First-principles data

## GaBaSbF (P4/nmm), (100) surface, slab thickness = 9.6 Å
r2SCAN+D3(BJ)-ATM+SOC results
CBM depth below vacuum: 3.1 eV

## InBi3Te6 (Cmc21), (010) surface, slab thickness = 7.6 Å
revTPSS results
CBM depth below vacuum: 4.3 eV

## BaZnO2 (barium zincate) (Pna21), (010) surface, slab thickness = 11.0 Å
MS0 results
CBM depth below vacuum: 1.2 eV

## AgNa2Cl3 (I4/mmm), (110) surface, slab thickness = 11.1 Å
r2SCAN results
CBM depth below vacuum: 2.6 eV

## Ga2CdGeO6 (C2/c), (001) surface, slab thickness = 5.2 Å
PBEsol+D3(BJ) results
CBM depth below vacuum: 5.1 eV

## Tl2YNaCl6 (R-3), (11-20) surface, slab thickness = 3.8 Å
HSE06 results
CBM depth below vacuum: 3.0 eV

## HgNa2K2As2 (R-3m), (11-20) surface, slab thickness = 8.0 Å
HSE06 results
CBM depth below vacuum: 2.5 eV

## AlP3, (10-11) thin film, approximately 10 Å thick
HISS results
remark: doubtful: this k-mesh is coarse for a metal
CBM depth below vacuum: 3.7 eV